Calculated properties

At the r2SCAN+rVV10 level, C23H28NO3P (P1) shows an average electron effective mass of 9.30 m₀.
According to DFT-r2SCAN, Ta7Nb (I4/mmm, tetragonal) has a Ta 5d partial density of states at the Fermi level per eV per Ta atom of 1.06 and a Nb 4d partial density of states at the Fermi level per eV per Nb atom of 1.07.
At the DFT-r2SCAN level, ScCo2Al (Fm-3m, cubic) shows a R at λ = 450 nm of 48 %, a R at λ = 550 nm of 49 %, a R at λ = 633 nm of 51 % and a R at λ = 650 nm of 51 %.
At the DFT-r2SCAN level, Ag3In2Sn (Cmcm, orthorhombic) shows a mean Bader basin volume V_Bader of Ag of 21.0 Å³, a mean Bader basin volume V_Bader of In of 22.0 Å³ and a mean Bader basin volume V_Bader of Sn of 24.5 Å³.
At the DFT-r2SCAN level, Ag4TeO5 (C2/c, monoclinic) shows an effective mass of holes at 10° to the c-axis of 4.6 m₀, a hole effective mass along the b axis of 5.8 m₀ and a hole effective mass at 10 degrees from the direction perpendicular to the bc plane of 12 m₀.
At the DFT-r2SCAN level, CaIn15Sn4 (P4/mmm, tetragonal) shows an unscreened plasma frequency of 5.82 eV, an rms Fermi velocity ⟨v_F²⟩^(1/2) of 8.36 ×10⁵ m/s, a ρ_0λ product of 13.2 ×10⁻¹⁶ Ω m², a smallest principal plasma frequency of 5.33 eV, a largest intraband plasma frequency of 6.05 eV and a ρ × λ (best axis) of 12.1 ×10⁻¹⁶ Ω m².
According to DFT-r2SCAN, Sb4O4(SO4)(OH)2 (Pca21, orthorhombic) has a hole effective mass along the b axis of 1.5 m₀, a hole effective mass along a of 1.7 m₀ and a hole effective mass along c of 46 m₀.
At the DFT-r2SCAN level, CaGe (Cmcm, orthorhombic) shows an incompressibility of 51 GPa.